DFT results

According to hybrid DFT (HSE06), PbZrO3 (Amm2) has a calculated band gap of 3.70 eV. According to DFT (LDA), Pt (Fm-3m) (biaxial ε∥ = +1.2%, (111) plane) has a calculated band gap of 0.00 eV. Experimentally, unstrained Pt (Fm-3m) has a band gap of 0 eV (a metal, no gap).